Calculated properties

r2SCAN+SOC run on MoZr2TiN4 (molybdenum zirconium titanium nitride) (Pmm2, No. 25) (remark: doubtful: it includes the strain energy of another functional's geometry) finished: formation energy per atom = -1.49 eV per atom